| Formula | Space group | Method | Remark | Alloy formation enthalpy from the P-3m1 parent compounds BaCaPt2Ga2 and BaMgPt2Ga2 [meV atom⁻¹] |
|---|---|---|---|---|
| Ga4Pt4MgCaBa2 | C2/m, monoclinic | vdW-DF-C09 | doubtful: it includes the strain energy of another functional's geometry | 7.667 |